tetragonal NbVO5 (space group P4/nmm), (1 0 0) facet, 13.5 Å thin film by PBEsol+U -> valence band maximum below the vacuum level 7.4 eV
MgRh4Zn2In (space group P4/mmm), Cd substituting for Mg, 1 in 4 by DFT (PBEsol) -> energy of substitution 0.9 eV